DFT results

According to r²SCAN with HSE06 band edges, orthorhombic ordered In$_{0.5}$Ga$_{0.5}$N (Pmc2$_1$, orthorhombic) has a p type limit above valence band of 0.03 eV and a n type limit below conduction band of -2.01 eV.

At the r²SCAN with HSE06 band edges level, trigonal Mg$_2$SiO$_4$ (P-3m1, trigonal) (remark: only lower bounds) shows a p type limit above valence band of 1.31 eV.

According to r²SCAN with HSE06 band edges, YCoO3 (Pnma) (remark: only lower bounds) has a p type limit above valence band of 0.10 eV and a n type limit below conduction band of 0.44 eV.

At the r²SCAN with HSE06 band edges level, Sr2Zn2As3 (C2/m) shows a p type limit above valence band of -0.65 eV and a n type limit below conduction band of 0.08 eV.

At the r²SCAN+rVV10 with HSE06 band edges level, CdZnSe2 (I-42d) shows a p type limit above valence band of -0.34 eV and a n type limit below conduction band of -0.50 eV.

At the r²SCAN+rVV10 with HSE06 band edges level, tetragonal AgCd$_2$InS$_4$ (I-42m, tetragonal) shows a p type limit above valence band of 0.67 eV and a n type limit below conduction band of 0.25 eV.

At the r²SCAN+rVV10 with HSE06 band edges level, monoclinic Rb$_3$Tl$_2$I$_5$ (C2/m, monoclinic) (remark: only lower bounds) shows a p type limit above valence band of 0.20 eV and a n type limit below conduction band of 1.07 eV.

At the r²SCAN with HSE06 band edges level, monoclinic La$_2$O$_2$(O$_2$) (C2/m, monoclinic) (remark: only lower bounds) shows a p type limit above valence band of 0.52 eV.

At the r²SCAN with HSE06 band edges level, rhombohedral KScO$_2$ (R-3m, rhombohedral) (remark: only lower bounds) shows a p type limit above valence band of 0.42 eV and a n type limit below conduction band of 1.47 eV.

According to r²SCAN with HSE06 band edges, orthorhombic HoCuS$_2$ (Pnma, orthorhombic) has a p type limit above valence band of 0.39 eV and a n type limit below conduction band of 1.25 eV.

According to r²SCAN+rVV10 with HSE06 band edges, orthorhombic Cd$_3$TeS$_2$ (Fdd2, orthorhombic) has a p type limit above valence band of -0.06 eV and a n type limit below conduction band of -0.64 eV.

According to r²SCAN with HSE06 band edges, anti-bixbyite Mg$_3$N$_2$ has a p type limit above valence band of 0.75 eV and a n type limit below conduction band of -1.39 eV.

According to r²SCAN+rVV10 with HSE06 band edges, monoclinic Cu$_2$ZrTe$_3$ (C2/m, monoclinic) has a p type limit above valence band of -0.68 eV and a n type limit below conduction band of -0.02 eV.

According to r²SCAN with HSE06 band edges, MgScGaO4 (Imma) has a p type limit above valence band of 1.78 eV and a n type limit below conduction band of 1.17 eV.

At the r²SCAN with HSE06 band edges level, orthorhombic YB$_3$O$_6$ (Ibam, orthorhombic) (remark: only lower bounds) shows a p type limit above valence band of 1.00 eV and a n type limit below conduction band of 2.02 eV.

According to r²SCAN+rVV10 with HSE06 band edges, Ga2SbSe4 (P4/nnc) has a p type limit above valence band of 0.42 eV and a n type limit below conduction band of 1.01 eV.

At the r²SCAN with HSE06 band edges level, B20 RuGe shows a p type limit above valence band of -1.23 eV and a n type limit below conduction band of 0.01 eV.

According to r²SCAN+rVV10 with HSE06 band edges, La3CuSnSe7 (P63) has a p type limit above valence band of 0.04 eV and a n type limit below conduction band of 0.48 eV.

At the r²SCAN with HSE06 band edges level, monoclinic Sr$_2$P$_2$S$_6$ (P2$_1$/c, monoclinic) (remark: only lower bounds) shows a p type limit above valence band of 0.04 eV and a n type limit below conduction band of 1.25 eV.

At the r²SCAN with HSE06 band edges level, rhombohedral RbTmO$_2$ (R-3m, rhombohedral) (remark: only lower bounds) shows a p type limit above valence band of 0.36 eV and a n type limit below conduction band of 1.46 eV.

At the r²SCAN with HSE06 band edges level, Cu2CdGeSeS3 (#8) shows a p type limit above valence band of 0.22 eV and a n type limit below conduction band of 0.48 eV.

According to r²SCAN+rVV10 with HSE06 band edges, WMoS4 (Amm2) (remark: only lower bounds) has a p type limit above valence band of -1.72 eV and a n type limit below conduction band of -0.92 eV.

At the r²SCAN with HSE06 band edges level, tetragonal Y$_2$O$_2$Te (I4/mmm, tetragonal) shows a p type limit above valence band of -0.06 eV and a n type limit below conduction band of -1.60 eV.

According to r²SCAN with HSE06 band edges, beta-Li$_3$TaO$_4$ (remark: only lower bounds) has a p type limit above valence band of 1.60 eV and a n type limit below conduction band of 0.69 eV.